First-principles data

Task: estimate the HSE06@PBE result for the (001) surface of HfZrO4 in P21 (10.4 Å film).
Answer: ionisation energy 5.77 eV

Task: estimate the GGA-PBE result for the (11-20) surface plane of B2NP in P3m1 (4.3-Å-thick slab).
Answer: ionisation energy 5.42 eV

Q: What does revTPSS give for a two-dimensional (2D) nanosheet of 2H-WTe2 (3 monolayers)?
A: The ionisation energy is 4.68 eV.

Task: estimate the GGA-PBEsol result for a neutral tellurium-on-selenium antisite (Te_Se) in a sheet of Bi2Te2Se (in-plane strain εxx = εyy = -1%, 35 atoms per cell).
Answer: ionisation energy 5.28 eV

Task: estimate the PBE+D3 result for a two-dimensional (2D) nanosheet of Ga2SeS (remark: doubtful).
Answer: ionisation energy 5.90 eV

Task: estimate the HSEsol result for the (001) surface plane of BeO in P42/mnm (6.7-Å-thick slab).
Answer: ionisation energy 8.20 eV

Task: estimate the GGA-PBEsol result for the (111) surface plane of antifluorite Li2Te in Fm-3m (11.2-Å-thick slab).
Answer: ionisation energy 4.53 eV

Task: estimate the optB88-vdW result for the (11-20) surface of InGaS3 in R3c (12.7 Å film).
Answer: ionisation energy 6.81 eV

Q: What does HSE06@PBE give for the (0001) surface plane of SiGe in P-6m2 (H-capped slab of thickness 12.9 Å)?
A: The ionisation energy is 4.64 eV.

Q: What does GGA-PBE give for the (100) surface plane of Cs2PdI2F4 in C2/m (17.7-Å-thick slab)?
A: The ionisation energy is 5.69 eV.

Task: estimate the r²SCAN result for the (001) surface plane of rutile SnO2 (4.8-Å-thick slab).
Answer: ionisation energy 6.50 eV
In experiments on SnO2 (P42/mnm), the ionisation energy is 8.6 eV.

Q: What does PBE0@PBE give for a (001) slab of Li4NH (thickness of about 10 Å, with substitution of the outermost Li by Ag)?
A: The ionisation energy is 5.94 eV.